Task: estimate the PBEsol + Boltzmann transport with a constant mean free path result for Y2MgGe2 in No. 127 (r2SCAN lattice parameters and atomic positions) (remark: the same calculation in r2SCAN missed its lab check).
Answer: Hall carrier density at 295 K from the absolute value of the average Hall coefficient 1.37 ×10²² cm⁻³ and μ_Hall/ℓ (T = 295 K, MFP ℓ in nm) 1.44 cm²/Vs

Task: estimate the r2SCAN with HSE06 band edges result for a Co interstitial defect in YAl3N4 in No. 8 (ordered alloy) (remark: a lower state may be missing; a charge may not be stable; such peaks were too low in GaN).
Answer: PL peak position for radiative electron capture by the +2 charge state 1.08 eV

Q: What does r2SCAN+rVV10 give for the reaction NH3(g) + CH3* → NH2* + CH4(g) (exchange with a surface group; the molecule's H atom bonds to the surface group's C atom, and the rest of the molecule stays on the surface) at a surface Ga atom on otherwise H-terminated GaN(0001) under +1.5% in-plane strain (three-quarters of the surface atoms H-terminated, an adjacent Ga among them, A = 1.08 nm² per cell)?
A: The ZPE correction to the activation barrier, relative to the adsorbed state is -0.17 eV, the zero-point energy correction to the transition-state energy relative to the separated reactants is -0.02 eV, the change in zero-point energy on adsorption, before reaction is 0.14 eV and the zero-point energy correction to the reaction energy from the separated reactants to the separated products is 0.05 eV.

Task: estimate the RPBE-D3//r2SCAN+rVV10 result for hydroxylated β-Ga2O3(010) (5.8 terminal + 5.8 bridging OH per nm²) with adsorbed HCl (coverage 0.73 per nm², reacted: split into Cl (on Ga) and H (on O), 1 Cl-H bond opened) (remark: not checked against measurements; other products may be lower).
Answer: adsorption energy with surface reaction, referenced to the gas-phase molecule (exothermic negative) -1.26 eV

Q: What does r2SCAN-D4//PBE0-D3(BJ) give for the gas-phase reaction Ir(CH2CHCHCH2)Cp → Ir(CH2CHCHCH2) + Cp (remark: not checked against measurements)?
A: The reaction enthalpy at 298 K is 497.9 kJ mol⁻¹.

Q: What does r2SCAN+rVV10 give for GaMe3 adsorbed on Ru(0001), with a quarter layer of O in hcp hollows (2×2) (molecular adsorption, coverage 0.99 nm⁻²) (remark: at best metastable, as a reacted form is lower in r2SCAN+rVV10)?
A: The surface deformation energy is 0.07 eV, the deformation energy of the adsorbate is 0.26 eV, the E_int between the deformed adsorbate and surface is -1.60 eV and the nonlocal dispersion contribution to the adsorption energy is -0.52 eV.

Task: estimate the r²SCAN result for Cl on C's site next to interstitial O in 4H-SiC in P63mc (4H polytype, charge +3, C1 symmetry, local vibrational mode: the only one, an asymmetric C-O-Si stretch) (remark: the structure may be metastable in r2SCAN).
Answer: harmonic frequency ω 1192 cm⁻¹, harmonic LVM frequency with the defect's ¹⁶O replaced by ¹⁸O 1156 cm⁻¹ and harmonic frequency with ¹³C replacing one ¹²C atom 1.43 Å from the defect's O 1176 cm⁻¹

Q: What does r²SCAN give for an O atom (bonded to 1 Ga and 3 Zn; 3.22 Å from the defect) at interstitial H (charge +1; as a hydroxyl; nearest metals Ga at 2.4 Å, Zn at 2.5 Å, Zn at 2.6 Å, Ga at 2.8 Å and Zn at 3.1 Å) in amorphous Ga-Zn oxide (Ga:Zn = 1:2) (remark: such values missed their lab check; a learned potential made the glass)?
A: The ¹⁷O NMR quadrupolar coupling parameter C_Q is 2.29 MHz and the asymmetry parameter of the nuclear quadrupole interaction is 0.80.

Task: estimate the rev-vdW-DF2 result for the band of the antisymmetric Hf-O stretch of O bonded to two Hf (mixed with the antisymmetric Hf-O stretch of O bonded to three Hf; one mode per cell) at the reacting site after the step O-H* + O-HfCl3* → (O)2HfCl2* + HCl (earlier: HfCl4 binds at O-H and loses Cl as HCl) on hydroxylated m-HfO2(-111) with 2.3 terminal and 2.3 bridging OH groups per nm² (cell area 1.3 nm²) (remark: not checked against measurements; the product may have lower forms).
Answer: per-cell infrared absorption intensity for light polarized normal to the surface 160 km/mol

Task: estimate the rev-vdW-DF2 result for the band of the umbrella of CH3 bonded to Si (3 modes per cell) at the reacting site after the step Ge-H* + SiMe3(NMe2) → Ge-SiMe3* + HNMe2 on Ge(100)-(2×1), with one H on each dimer atom (1.3 nm² cell) (remark: not checked against measurements; the product may have lower forms).
Answer: per-cell infrared absorption intensity for light polarized normal to the surface 4.5 km/mol

Q: What does ωB97X-D3(BJ) give for gaseous Mo(C2H4)(CO)5⁻ (doublet, in loosely held pieces, anion of: pentacarbonyl(ethylene)molybdenum)?
A: The shortest Mo–C interatomic distance is 1.936 angstrom.

Task: estimate the HSE06 ΔSCF on r2SCAN+rVV10 geometries result for a C atom (in C2H5Cl2HfO2; bonded to 2 H, O and C; one of 2 alike) of the adsorbed product of the step O-HfCl3* + glycol → O-HfCl2(OCH2CH2OH)* + HCl (earlier: HfCl4 binds at O-H and loses Cl as HCl) on α-cristobalite SiO2(101) with 4.9 Q³ silanols/nm² (adsorbed at an areal density of 0.61/nm²) (remark: not checked against measurements; the product may have lower forms).
Answer: core-level C 1s binding-energy shift (relative to C bonded to 2 H, O and C in gaseous glycol) 0.27 eV

Q: What does HSE06 ΔSCF on r2SCAN+rVV10 geometries give for a surface Zn atom (bonded to 3 O, and to N of the adsorbate; 1.6 Å below the adsorbate-free surface's top heavy atom) beside intact adsorbed pyridine on clean a-InGaZnO4 slab (adsorbed at an areal density of 0.86/nm²) (remark: its lab check passed, but had no case like this; one small patch, and a learned potential made the glass)?
A: The zinc 2p3/2 core-electron binding energy shift (ΔCEBE) from the same level in the substrate is 0.18 eV.

Q: What does LDA give for barium-doped tetragonal HfO2 (space group P42/nmc) with Ba on 3.12% of its cation sites and compensating vacancies on 1.56% of its O sites (Hf31BaO63 SQS supercell, one configuration, matched to the polar phase's (111) plane at +1% biaxial strain, own lowest-energy orientation) (remark: not checked against measurements; the tetragonal cell is distorted, and is tetragonal only on average)?
A: The theoretical VBM–CBM gap (counting any defect levels) is 4.17 eV.

Task: estimate the PBE0-D3(BJ)//ωB97X-D3(BJ) result for the gas-phase dissociative ionization e⁻ + GeH2(AsH3) → GeH(AsH3)⁺ + H + 2 e⁻ (remark: not checked against measurements).
Answer: thermochemical reaction threshold ΔE(0 K) 9.61 eV

Task: estimate the HSE06 (partly with r2SCAN force constants) + T-matrix and Boltzmann transport result for Cr on B's site in BN in F-43m (charge +1, 2 unpaired electrons, no free-carrier scattering, 1e20 defects/cm³, 300 K, relaxation-time approximation) (remark: the same calculation in r2SCAN missed its lab check on dopants that give free carriers; the defect's scattering is probably a little low; leaves out scattering by the defect's spin or reorientation; from a small supercell, whose images affect the defect strongly).
Answer: vibrational frequency below which modes carry 50% of the phonon heat flux 11 THz and phonon MFP at 50% thermal conductivity accumulation 110 nm